Compound  Space group  Functional  Result
Nb2CAl MAX phase  No. 194  AM05  V/N 14.4 Å³/atom
PdPtS2  No. 164  DFT (PBEsol)  density of states within about 0.2 eV of the Fermi energy 0.418 states/eV per atom